Relaxed structures from a DFT study of (CH3)2NNH2 adsorbed on Rh(111) precovered with 7.9 NH per nm²

They can include metastable forms and reference structures, such as a clean host or a free molecule. Learned potentials proposed many of the starting structures, and made any amorphous part.

A slab (C2H16N10Rh64), relaxed in rev-vdW-DF2 with the first 32 atoms held:
92
Lattice="10.7803 0 0 -5.3901 9.336 0 0 0 25" pbc="T T F"
Rh 0 1.556 6
Rh 2.695 1.556 6
Rh 5.39 1.556 6
Rh 8.085 1.556 6
Rh -1.347 3.89 6
Rh 1.347 3.89 6
Rh 4.043 3.89 6
Rh 6.738 3.89 6
Rh -2.695 6.224 6
Rh 0 6.224 6
Rh 2.695 6.224 6
Rh 5.39 6.224 6
Rh -4.043 8.558 6
Rh -1.348 8.558 6
Rh 1.348 8.558 6
Rh 4.043 8.558 6
Rh 1.347 0.778 8.2
Rh 4.043 0.778 8.2
Rh 6.738 0.778 8.2
Rh 9.433 0.778 8.2
Rh 0 3.112 8.2
Rh 2.695 3.112 8.2
Rh 5.39 3.112 8.2
Rh 8.085 3.112 8.2
Rh -1.347 5.446 8.2
Rh 1.347 5.446 8.2
Rh 4.043 5.446 8.2
Rh 6.738 5.446 8.2
Rh -2.695 7.78 8.2
Rh 0 7.78 8.2
Rh 2.695 7.78 8.2
Rh 5.39 7.78 8.2
Rh -0.001 0.003 10.347
Rh -2.689 4.67 10.334
Rh -0.007 4.675 10.345
Rh 5.391 0 10.356
Rh -1.345 2.348 10.4
Rh 1.354 2.326 10.379
Rh 4.048 2.341 10.41
Rh 6.742 2.336 10.389
Rh 2.685 4.661 10.369
Rh 5.392 4.665 10.391
Rh -4.029 7.013 10.36
Rh -1.346 7.005 10.397
Rh 1.355 7.01 10.405
Rh 4.037 7.008 10.365
Rh -2.69 9.323 10.389
Rh 2.694 9.327 10.39
Rh 1.341 3.875 12.514
Rh 5.386 6.191 12.505
Rh 2.696 1.605 12.633
Rh 8.086 1.587 12.63
Rh 4.035 3.922 12.624
Rh 6.713 3.906 12.56
Rh -2.718 6.207 12.571
Rh 0.015 6.163 12.649
Rh 2.722 6.174 12.578
Rh -0.006 1.566 12.651
Rh 5.394 1.623 12.691
Rh -1.383 3.891 12.724
Rh -4.019 8.5 12.744
Rh -1.366 8.504 12.739
Rh 1.36 8.529 12.768
Rh 4.024 8.495 12.764
N 1.366 0.825 13.844
N 4.025 0.825 13.843
N 9.415 0.82 13.848
N 6.759 0.854 13.869
N 0.095 4.601 13.873
N 7.953 4.712 13.865
N 5.406 7.592 13.902
N -0.005 7.656 13.911
N 3.001 5.778 14.672
H 1.36 0.836 14.874
H 4.021 0.788 14.872
H 6.78 0.883 14.897
H 9.421 0.872 14.876
N 3.698 4.491 14.881
H 0.009 4.643 14.902
H 7.974 4.735 14.894
H -0.042 7.641 14.941
H 5.512 7.662 14.926
H 3.596 6.549 15.004
H 1.908 3.399 15.05
H 5.58 5.406 15.078
H 2.111 5.778 15.19
C 2.819 3.585 15.636
C 4.945 4.705 15.636
H 5.469 3.741 15.682
H 3.35 2.634 15.761
H 2.588 4.011 16.634
H 4.726 5.074 16.659
